DFT results

crystal & symmetry & system & method & result \\
\hline
Pb2TeSe6 & P-31m & - & HSE12 & computed band gap 0.00 eV \\
ZrV2WN2 & P4mm & - & DFT-PBEsol & electronic DOS in a window of about ±0.4 eV centered on the Fermi energy 0.538 states/eV per atom \\
NaBiCl6 & R-3m & - & BEEF-vdW & volume 35.5 A^3/atom \\
Zr4AsSe5 & C2/m & +2.4% biaxial strain in the (001) plane & v2-sregTM & computed band gap 0.00 eV \\
GaAlPSb & P3m1 & - & r2SCAN+D3(BJ) & volume 24.4 A^3/atom \\
Cs2CrOBr5 & I4mm & - & DFT-r2SCAN & density ρ 4.016 g cm⁻³; average nearest-neighbor distance ⟨d_NN⟩ 2.588 Å; a-axis lattice constant 7.533 Å; c-axis length 10.69 Å; average distance from the Cr site to its first coordination shell 1.592 Å \\
Hg2GeSiAs4 & P1 & - & PBEsol+D3 & computed band gap 0.00 eV \\
Ti3CoS6 & R3 & R3 chemical order, 50% hetero-pairs & DFT-r2SCAN & ΔE_f -1.37 eV per atom \\